Computed values

1. intermetallic Nb6AlSn (space group Pm-3): DFT (r2SCAN) (remark: doubtful: the cell and its end members may not have kept one structure) energy relative to the composition-weighted average of Nb3Al and Nb3Sn in their Pm-3n forms 5.468 meV atom⁻¹